Calculations on a 2D sheet of Bi₂SbAsSe₃Te₃ (+2% biaxial strain in its plane) with GGA-PBEsol yield an energy difference ΔE with respect to the unstrained lattice of 5.780 meV/atom and a mean in-plane stress (σxx + σyy)/2 (negative in compression) of 1.513 N/m.

Calculations on GeSiO4 (Cmmm) (+1.5% uniaxial strain along [100]) with vdW-DF-C09 yield an energy difference ΔE with respect to the unstrained lattice of 2.810 meV/atom and a stress along the uniaxial loading direction (positive for tension) of 6.697 GPa.

With DFT-LDA, we obtain for ordered In₀.₅Ga₀.₅AlO₃ (Cm) (+1.5% uniaxial strain along [001]) an energy difference ΔE with respect to the unstrained lattice of 0.727 meV/atom and a stress along the uniaxial loading direction (positive for tension) of 1.702 GPa.

With PET-OMAD-S (machine-learned potential), we obtain for a sheet of HfZrS4 (+1% uniaxial strain in its plane, at right angles to a shortest lattice vector) an energy difference ΔE with respect to the unstrained lattice of 0.819 meV/atom and a uniaxial stress as force per unit width (positive for tension) of 0.693 N/m.

With rigid-ion Morse (force field), we obtain for ordered Ba₀.₅Sr₀.₅O (R3̄m) (-1.5% biaxial strain in the (0001) plane) an energy difference ΔE with respect to the unstrained lattice of 2.504 meV/atom and an average in-plane normal stress (+ tensile, − compressive) of -1.446 GPa.

With GGA-PBE, we obtain for ordered Ge₀.₅Si₂.₅N₄ (R3̄m) (+0.8% biaxial strain in the (0001) plane) an energy difference ΔE with respect to the unstrained lattice of 2.403 meV/atom and an average in-plane normal stress (+ tensile, − compressive) of 5.687 GPa.

With GFN1-xTB (tight binding), we obtain for ordered GaP₀.₅As₀.₅ (Pmn2₁) (+2% biaxial strain in the (001) plane, other dimensions held) an energy difference ΔE with respect to the unstrained lattice of 7.544 meV/atom and an average in-plane normal stress (+ tensile, − compressive) of 2.511 GPa.

With GGA-PBEsol, we obtain for ordered InP₀.₄As₀.₆ (Imm2) (-0.75% biaxial strain in the (010) plane) an energy difference ΔE with respect to the unstrained lattice of 1.337 meV/atom and an average in-plane normal stress (+ tensile, − compressive) of -0.882 GPa.